Calculated properties

Q: What does DFT (r2SCAN) give for the (11-22) surface of Zr5Pb3O in P63/mcm (ending in Zr2Pb over 2 Pb)?
A: The azimuthally averaged tensile surface stress is 1.7 N/m.

Task: estimate the r2SCAN+U result for a (100)-oriented surface of double perovskite Ba₂CoWO₆ (top layer a half layer of Ba, then O).
Answer: azimuthally averaged tensile surface stress 2.4 N/m

Q: What does DFT (r2SCAN) give for the (110) facet of L12 TiPd$_3$ (half a plane of Pd termination above TiPd)?
A: The azimuthally averaged tensile surface stress is 0.8 N/m.

Q: What does DFT (r2SCAN) give for the (0001) surface of TiTaC2 in R-3m (ending in half a plane of Ti over C)?
A: The azimuthally averaged tensile surface stress is -1.1 N/m.

Q: What does DFT (r2SCAN) give for the (111) facet of B1 ScAs (half a plane of Sc termination above As)?
A: The azimuthally averaged tensile surface stress is -1.1 N/m.

Q: What does DFT (r2SCAN) give for the (11-20) facet of Ti$_3$S$_4$ in P6$_3$/m (half a plane of S termination above Ti)?
A: The azimuthally averaged tensile surface stress is 1.6 N/m.

Task: estimate the DFT (r2SCAN) result for the (0001) surface of Co6Si2B in P-62m (ending in half a plane of Co3B over Co3Si2).
Answer: azimuthally averaged tensile surface stress 2.4 N/m

Task: estimate the DFT (r2SCAN) result for the (101) surface of Ca5Si3 in I4/mcm (ending in half a plane of Ca over Ca and Si).
Answer: azimuthally averaged tensile surface stress 0.6 N/m

Q: What does DFT (r2SCAN) give for the (10-10) facet of SmAuGe in P6$_3$mc (half a plane of Sm termination above AuGe)?
A: The azimuthally averaged tensile surface stress is -0.7 N/m.

Task: estimate the DFT (r2SCAN) result for the (210) surface of GdSi in Pnma (ending in Si over Gd).
Answer: azimuthally averaged tensile surface stress 1.2 N/m

Task: estimate the DFT (r2SCAN) result for the (0001) facet of InRu$_2$O$_6$ in P-3m1 (In termination above 3 O).
Answer: azimuthally averaged tensile surface stress 0.0 N/m

Q: What does DFT (r2SCAN) give for the (10-10) surface of Y3PtAl3Ge2 in P-62m (ending in Y over Ge)?
A: The azimuthally averaged tensile surface stress is 1.6 N/m.

Task: estimate the DFT (r2SCAN) result for the (101) facet of SrPd$_2$Ge$_2$ in I4/mmm (half a plane of Sr termination above Pd).
Answer: azimuthally averaged tensile surface stress 0.9 N/m

Q: What does r2SCAN+rVV10 give for the (1-10) facet of CuP$_{15}$ in P-1 (P termination above P, P, 2 P, P and P)?
A: The azimuthally averaged tensile surface stress is 0.0 N/m.

Q: What does DFT (r2SCAN) give for the (110) surface of LuNi4Au in F-43m (ending in half a plane of Ni over LuNi2Au)?
A: The azimuthally averaged tensile surface stress is 1.6 N/m.

Task: estimate the DFT (r2SCAN) result for the (110) facet of V in Pmma (half a plane of V termination above V).
Answer: azimuthally averaged tensile surface stress 2.0 N/m